Calculated properties

formula & case & functional & remark & thermodynamic threshold energy at 0 K [eV] \\
\hline
gas-phase DEA channel SeH(NiPr2) + e⁻ → SeH⁻ + NiPr2 & - & CCSD(T)//ωB97X-D3(BJ) & not checked against measurements & -0.18 \\
gas-phase dissociative electron attachment e⁻ + YH(NMe2)2 → YH(NMe2) + NMe2⁻ & - & CCSD(T)//ωB97X-D3(BJ) & not checked against measurements & 3.27 \\
gas-phase dissociative electron attachment e⁻ + MgH(NEt2) → Mg(NEt2) + H⁻ & - & r2SCAN-D4//ωB97X-D3(BJ) & not checked against measurements & 2.20 \\
dissociative electron ionisation of isolated Fe(CO)3(PF3) (products: Fe(CO)3, PF3⁺, 2 e⁻) & - & PBE0-D3(BJ)//ωB97X-D3(BJ) & not checked against measurements; a ground state's spin is unsure & 12.56 \\
gas-phase dissociative electron attachment e⁻ + Sn(OH)(iPr-amd) → Sn(OH)⁻ + iPr-amd & iPr-amd: N,N'-diisopropylacetamidinato & r2SCAN-D4//ωB97X-D3(BJ) & not checked against measurements & 2.48 \\
gas-phase dissociative electron attachment e⁻ + VH(OEt)3 → V(OEt)3⁻ + H & - & PBE0-D3(BJ)//ωB97X-D3(BJ) & not checked against measurements & 1.27 \\
gas-phase dissociative electron attachment e⁻ + Mo(acac)3 → Mo(acac)2 + acac⁻ & acac: acetylacetonato & PBE0-D3(BJ)//ωB97X-D3(BJ) & not checked against measurements & 1.28 \\
gas-phase dissociative ionization e⁻ + SbMe2(OiPr) → SbMe2⁺ + OiPr + 2 e⁻ & - & ωB97M-V//ωB97X-D3(BJ) & not checked against measurements & 10.48 \\
gas-phase dissociative ionization e⁻ + WHEt5 → WEt5 + H⁺ + 2 e⁻ & - & r2SCAN-D4//ωB97X-D3(BJ) & not checked against measurements & 15.75 \\
gas-phase dissociative electron attachment e⁻ + Mg(OH)(acac) → Mg(acac) + OH⁻ & acac: acetylacetonato & CCSD(T)//ωB97X-D3(BJ) & not checked against measurements & 3.18 \\
gas-phase dissociative electron attachment e⁻ + ZnCl2(NHMe2) → ZnCl(NHMe2)⁻ (as loosely held pieces) + Cl & - & CCSD(T)//ωB97X-D3(BJ) & not checked against measurements & 3.09 \\
dissociative electron attachment to ZrCl3N(SiMe3)2 in the gas phase yielding neutral ZrCl3 and the N(SiMe3)2⁻ anion & hmds: bis(trimethylsilyl)amido & B2GP-PLYP-D3(BJ)//ωB97X-D3(BJ) & not checked against measurements & 2.31 \\
gas-phase DEA of the acetamidinate compound Mg(OH)(Me-amd) to Mg(OH)⁻ plus the neutral N,N'-dimethylacetamidinate radical & Me-amd: N,N'-dimethylacetamidinato & PBE0-D3(BJ)//ωB97X-D3(BJ) & not checked against measurements & 3.02 \\
gas-phase dissociative ionization e⁻ + Ti(OtBu)4 → Ti(OtBu)3⁺ + OtBu + 2 e⁻ & - & PBE0-D3(BJ)//ωB97X-D3(BJ) & not checked against measurements & 10.26 \\
the gas-phase dissociative ionization e⁻ + Hdmamp → (CH3)2NCH2C(CH3)2⁺ (rearranged) + OH + 2 e⁻ & parent molecule: 1-dimethylamino-2-methyl-2-propanol & CCSD(T)//ωB97X-D3(BJ) & - & 9.49 \\
gas-phase dissociative ionization e⁻ + YCl2(NEtMe) → YCl(NEtMe)⁺ (rearranged) + Cl + 2 e⁻ & - & CCSD(T)//ωB97X-D3(BJ) & not checked against measurements & 10.95 \\
gas-phase ion-pair formation e⁻ + GeCl3(NMe2) → GeCl2(NMe2)⁺ + Cl⁻ + e⁻ & - & CCSD(T)//ωB97X-D3(BJ) & not checked against measurements & 7.59 \\
electron-induced ion-pair dissociation of gaseous Mo(CO)3(PH3) into CO⁺ and Mo(CO)2(PH3)⁻ & - & CCSD(T)//ωB97X-D3(BJ) & not checked against measurements & 14.78 \\
gas-phase dissociative electron attachment e⁻ + TiCp(NMe2) → Ti(NMe2)⁻ + Cp & - & CCSD(T)//ωB97X-D3(BJ) & not checked against measurements & 3.76 \\
gas-phase dissociative ionization e⁻ + InCl(NMe2)2 → InCl(NMe2) + NMe2⁺ (rearranged) + 2 e⁻ & - & B2GP-PLYP-D3(BJ)//ωB97X-D3(BJ) & not checked against measurements & 7.93 \\
the gas-phase dissociative ionization e⁻ + SiMe2(NHtBu) → SiMe2 + NHtBu⁺ (rearranged) + 2 e⁻ & - & CCSD(T)//ωB97X-D3(BJ) & not checked against measurements & 8.21 \\
the gas-phase dissociative electron attachment e⁻ + SbMe2(NHtBu) → SbMe2⁻ + NHtBu & - & B2GP-PLYP-D3(BJ)//ωB97X-D3(BJ) & not checked against measurements & 1.76 \\
gas-phase dissociative electron attachment e⁻ + Sc(NH2)(OiPr)2 → Sc(NH2)(OiPr)⁻ + OiPr & - & B2GP-PLYP-D3(BJ)//ωB97X-D3(BJ) & not checked against measurements & 4.53 \\
gas-phase electron-impact process WF6·thf + e⁻ → WF6⁺ + thf + 2 e⁻ & thf: tetrahydrofuran & r2SCAN-D4//ωB97X-D3(BJ) & not checked against measurements & 13.99 \\